Computed values

K2NaInP2 (Ibam) | r2SCAN (remark: without LO-TO splitting) | ω_max(Γ): 269 cm⁻¹